| crystal | space group | case | theory | remark | result |
|---|---|---|---|---|---|
| tetragonal Y₃PdCu₂ intermetallic | P4/mmm, tetragonal | (1 1 0) facet, 9.7 Å film | r2SCAN meta-GGA | - | average DOS within approximately ±0.2 eV of the Fermi level 0.807 states/eV per atom |
| orthorhombic CdKRbCsF₅ | Imm2, orthorhombic | - | SCAN | doubtful: it includes the strain energy of another functional's geometry | formation energy per atom -2.8 eV per atom |
| monoclinic Ga₂Al₃InSe₅S | Cm, monoclinic | - | DFT-LDA | - | reciprocal of the direction-averaged inverse hole effective mass 0.341 m₀ |
| tetragonal HfZr₄N₄ (hafnium zirconium nitride) | I4/m, tetragonal | - | GAM | - | average DOS within approximately ±0.4 eV of the Fermi level 0.405 states/eV per atom |
| tetragonal Y₂SiSe | I4₁/amd, tetragonal | - | r2SCAN meta-GGA | - | lattice parameter a 5.810 Å; lattice parameter c 11.71 Å; crystallographic density D_x 4.786 g/cm³; average nearest-neighbor distance 2.875 Å; smallest interatomic separation 2.865 Å |
| Sc2Zn3Al | P63/mmc | - | HSE06 hybrid DFT | - | average DOS within approximately ±0.4 eV of the Fermi level 0.562 states/eV per atom |
| Pb6Se5Te | P-3m1 | Bi substituting for Pb (site 1 of 3), 1 in 18 | PET-OMAD-S (machine-learned potential) | - | ΔE_sub 0.5 eV |
| trigonal Sn₃As₂Se₆ | P3̄, trigonal | neutral As on the Sn site (8-fold site), 33-atom cell | DFT (PBEsol) | - | average DOS within approximately ±0.4 eV of the Fermi level 0.265 states/eV per atom |
| tetragonal Al₂SiS (1 1 0) surface | I4̄2d, tetragonal | 7.8 Å film | SCAN+rVV10 | - | electron affinity 4.3 eV |
| tetragonal CrNi₂ intermetallic | I4/mmm, tetragonal | - | r2SCAN meta-GGA | - | lattice parameter a 2.437 Å; lattice parameter c 10.72 Å |
| Y2Pd2In | - | (100) film, about 8 Å thick, with Cu for the outermost Pd | vdW-DF2 | - | average DOS within approximately ±0.2 eV of the Fermi level 0.757 states/eV per atom |
| MgAgBi | F-43m | (110) surface, 11.7 Å film | HSEsol | doubtful: it includes the strain energy of another functional's geometry | surface energy per unit area 0.6 J m-2 |
| tetragonal Ti₂TaNbN₄ (titanium tantalum niobium nitride) | I4/mmm, tetragonal | C replacing N (next to 1 Nb, 1 Ta and 4 Ti), 1 in 20 | TM | - | average DOS within approximately ±0.4 eV of the Fermi level 0.421 states/eV per atom |
| W2B | I4/mcm | N substituting for B, 1 in 8 | TM | - | average DOS within approximately ±0.4 eV of the Fermi level 0.531 states/eV per atom |
| Rb4SbAsSn2H2 | Pm | - | HSE06 hybrid DFT | - | E_mix (ref. Rb₂SbSnH and Rb₂AsSnH, both P21/m) 5.783 meV atom⁻¹ |
| orthorhombic CsCuS (cesium copper sulfide) | Cmcm, orthorhombic | (1 0 0) facet, 10.5 Å film | r2SCAN+SOC | - | calculated band gap 1.4 eV |
| Zr3Ag5 | P4/mmm | (110) surface, 11.8 Å film | HSE06 hybrid DFT | - | calculated band gap 0.0 eV |
| tetragonal CaSi₃ (calcium silicide) | I4/mmm, tetragonal | Al replacing Si (site 2 of 2), 1 in 48 | GAM | - | average DOS within approximately ±0.4 eV of the Fermi level 0.345 states/eV per atom |
| monoclinic Ti₅O (titanium oxide) | C2/c, monoclinic | neutral N interstitial, 36-atom cell, Ti-rich | r2SCAN meta-GGA | - | defect formation energy -4.1 eV |
| tetragonal CaRh₂Al₂ intermetallic | P4/nmm, tetragonal | - | PET-MAD-S 1.6 (machine-learned potential) | - | volume per atom 18 A^3/atom |
| rhombohedral Eu₂PBr (112̄0) surface | R3̄m, rhombohedral | 6.3 Å film | r2SCAN meta-GGA | - | average DOS within approximately ±0.2 eV of the Fermi level 1.330 states/eV per atom; spin polarisation of the electronic states near the Fermi level 100 %; largest atomic spin magnetic moment 6.604 μ_B |
| tetragonal Hf₄Ru₅Sn intermetallic | P4/mmm, tetragonal | - | r2SCAN+SOC | doubtful: it includes the strain energy of another functional's geometry | formation energy per atom -0.7 eV per atom |
| InGa5Sb6 | P1 | neutral Ga-on-Sb antisite (site 3 of 6), 24-atom cell, from the pure elements | r2SCAN meta-GGA | doubtful | defect formation energy 1.1 eV |
| hexagonal CaMg₃Cu₃ intermetallic | P6₃/m, hexagonal | (0001) facet, 4.2 Å film | HSE06 hybrid DFT | - | work function 2.8 eV |
| WP2 | Cmc21 | Na substituting for W, 1 in 12 | HSE06 hybrid DFT | - | average DOS within approximately ±0.4 eV of the Fermi level 0.143 states/eV per atom |
| SrPb2C3O9 | C2 | - | RS-DDH | - | calculated band gap 6.3 eV |
| rhombohedral Sc₄Co₂Cu intermetallic | R3̄m, rhombohedral | (0001) facet, 14.1 Å film | HISS | - | average DOS within approximately ±0.2 eV of the Fermi level 0.547 states/eV per atom |
| monoclinic Mg₃Cd₂Zn₂O₇ (magnesium cadmium zinc oxide) | Cm, monoclinic | - | r2SCAN meta-GGA | - | lattice parameter a 10.98 Å; lattice parameter b 3.306 Å; lattice parameter c 10.04 Å |
| rhombohedral Rb₄BeP₂ (rubidium beryllium phosphide) | R3̄m, rhombohedral | (112̄0) facet, 5.7 Å film | r2SCAN+SOC | doubtful: it includes the strain energy of another functional's geometry | surface energy per unit area 0.2 J m-2 |
| trigonal Fe₂Ni₇ intermetallic | P3̄1m, trigonal | (0001) facet, 12.0 Å film | HSE06 hybrid DFT | - | calculated band gap 0.0 eV |
| tetragonal Nb₃Zr₃C₂N₄ | P4mm, tetragonal | Ta replacing Nb (site 1 of 3), 1 in 12 | r2SCAN meta-GGA | - | ΔE_sub 0.1 eV |
| tetragonal MgScHfFe intermetallic | P4mm, tetragonal | (1 1 0) facet, 4.3 Å film | PET-OMat-S (machine-learned potential) | - | surface energy per unit area 1.2 J m-2 |